GGA-PBE run on Hf1 Si3 Zr1 (Cc), under biaxial strain of -1.2% in the (001) plane finished: volume = 16.3 Å³ per atom
GW (G0W0 from PBE) run on rutile zinc fluoride, under +2.25% shear between [001] and [100] finished: computed band gap = 6.86 eV [expt.: unstrained ZnF2 (P42/mnm): band gap = 7.0 eV]
LDA run on Al3 As2 P1 (Imm2) finished: computed band gap = 1.42 eV
GGA-PBEsol run on Ga5P2As3 (Imm2), +1% uniaxial strain along [010] finished: volume = 21.7 Å³ per atom
Stillinger-Weber (force field) run on ordered Cd0.25Zn0.75S (Pm), under biaxial strain of -0.8% in the (100) plane finished: volume = 20.8 Å³ per atom
GGA-PBE run on Ca2 In2 O5 (Ima2) (remark: without LO-TO splitting) finished: top optical phonon = 626 cm⁻¹
GGA-PBE run on Mo1 Rh3 Zr2 (R-3m), under biaxial strain of -1.5% in the (0001) plane finished: volume = 16.7 Å³ per atom
GGA-PBEsol run on ordered Ta1.5Nb0.5O5 (P4mm) finished: volume = 18.8 Å³ per atom
GGA-PBE run on N2 Ta1 V1 (Pmm2), uniaxial strain ∥ [100]: -1% finished: longest distance from N to its first shell of neighbours = 2.176 Å, mean transverse strain = 0.154 %
HSE06@PBE run on phosphorus triiodide (P63) finished: computed band gap = 2.76 eV
HSE03 run on Ga2 In1 O6 Sc1 (P-3m1) finished: computed band gap = 3.27 eV
GGA-PBEsol run on Zn6S2Se3Te (P3m1), +4.5% shear strain between [0001] and [1-100] (remark: doubtful: the gap is so narrow that the bands may be inverted) finished: hole mass (harmonic mean over directions) = 0.268 m_e
rev-vdW-DF2 run on O6 Si2 Ti1 (C222), under an applied pressure of 4 GPa finished: volume = 15.2 Å³ per atom
MACE-MPA-0 (machine-learned potential) run on Al3 Cu2 Pt1 (P4/mmm), under +1.12% shear between [001] and [100] finished: energy relative to the unstrained cell = 0.416 meV/atom, shear stress = 0.867 GPa
PBE0@PBE run on tungsten trisulfide (P4/ncc) finished: computed smallest direct gap = 2.034 eV
PET-OMat-S (machine-learned potential) run on Pd6AlBBi (P-6) finished: shear modulus (Hill average) = 30.03 GPa, Young's modulus (Hill average) = 83.85 GPa, elastic constant C11 = 159.6 GPa, elastic constant C12 = 119.3 GPa, elastic constant C13 = 120.3 GPa, elastic constant C33 = 175.8 GPa
r²SCAN run on B2 Co3 Pd1 (Fmm2), FM ordering (remark: doubtful: it includes the strain energy of another functional's geometry) finished: energy of formation = -0.05 eV per atom
GGA-PBEsol run on K4InTaCl12 (R-3m), -1.5% biaxial strain in the (0001) plane finished: strain normal to the (0001) plane = 0.992 %
r²SCAN run on Li2SnV3O8 (Cc) finished: largest spin moment on one atom = 1.720 μB
LDA run on Ca1 Mn1 Te2 (C2/m) finished: computed band gap = 0.68 eV
r²SCAN run on CdPbSSe (R3m) (remark: doubtful: it includes the strain energy of another functional's geometry) finished: energy of formation = -0.67 eV per atom
MACE-MPA-0 (machine-learned potential) run on Ba3 I4 O2 Sr1 (Cm), uniaxial strain ∥ [010]: -3.6% finished: energy relative to the unstrained cell = 5.720 meV/atom, uniaxial stress, positive in tension = -1.362 GPa
GGA-PBE run on BaPt5 (P6/mmm) finished: volume = 19.8 Å³ per atom
r²SCAN run on Hf1 N5 Nb2 Zr2 (R3m), under an applied pressure of 8 GPa finished: lattice constant a = 3.158 Å, lattice constant c = 38.62 Å, density = 9.212 g/cm³, mean distance to the nearest neighbour = 2.219 Å, shortest distance from Hf to its first shell of neighbours = 2.202 Å, longest distance from Hf to its first shell of neighbours = 2.229 Å
GGA-PBE run on Ga1 Ni2 (P63/mmc) finished: lattice constant a = 4.053 Å, lattice constant c = 5.036 Å, density = 8.674 g/cm³, mean distance to the nearest neighbour = 2.399 Å [expt.: a = 3.99, c = 4.97 Å (B8)]
r²SCAN run on Au1 La1 Sb2 (P4/nmm) finished: density of states within about 0.2 eV of the Fermi level = 0.243 states/eV per atom, shear modulus (Hill average) = 26.01 GPa, Young's modulus (Hill average) = 69.54 GPa, elastic constant C11 = 120.4 GPa, elastic constant C12 = 51.89 GPa, elastic constant C13 = 52.44 GPa
PET-MAD-S 1.6+D3(BJ) (machine-learned potential) run on Bi3 Se1 Te2 (P3m1), under biaxial strain of -1.6% in the (0001) plane finished: energy relative to the unstrained cell = 2.746 meV/atom, mean in-plane stress, positive in tension = -0.830 GPa
PET-OMat-S (machine-learned potential) run on ordered Cd0.5Hg0.5Se (P-4m2), under biaxial strain of -1.5% in the (001) plane finished: lowest optical phonon at the zone centre (negative if imaginary) = 25.35 cm⁻¹
GGA-PBE run on Ba3HfZr2O9 (P4/mmm) finished: mean electron mass = 0.51 electron masses
GGA-PBEsol run on Cd1 Na2 Sn1 (P63/mmc) (remark: without LO-TO splitting) finished: top optical phonon = 173 cm⁻¹
MACE-MPA-0 (machine-learned potential) run on Fe3PtPd (P4mm) finished: shear modulus (Hill average) = 68.72 GPa, Young's modulus (Hill average) = 182.1 GPa, elastic constant C11 = 289.0 GPa, elastic constant C12 = 86.31 GPa, elastic constant C13 = 153.9 GPa, elastic constant C33 = 199.7 GPa
HSEsol run on Cu2H2OS (Pm), +0.8% biaxial strain in the (001) plane finished: computed band gap = 1.31 eV